Calculated properties

the first transition state in the aqueous cleavage of the Sn-O bond of Sn(OH)-OSnOH (a cluster model of SnO) by HCl, 3 further explicit waters, etchant at 1 mol/L, its parts already together, a path on which the metal first binds the new group; at this point: Sn-Cl forms, Sn-O breaks and H transfer by B3LYP-D4/C-PCM → Sn-O distance (bond to the leaving group) 2.168 Å, magnitude of the imaginary frequency 699 cm-1, Sn-Cl distance (forming bond) 3.218 Å, angle between the forming bond and the bond to the leaving group 68 degrees
first transition state in the aqueous cleavage of the Sn-O bond of Sn(OH)3-OZn(OH)(H2O)2 (a cluster model of an oxide of In, Ga, Zn or Sn, such as IGZO or ITO) by H3PO4, 3 further explicit waters, etchant at 1 mol/L, a path on which the metal first binds the new group; at this point: Sn-O forms by B3LYP-D4/C-PCM → Sn-O distance (bond to the leaving group) 2.047 Å, magnitude of the imaginary frequency 65 cm-1, Sn-O distance (forming bond) 3.041 Å, angle between the forming bond and the bond to the leaving group 70 degrees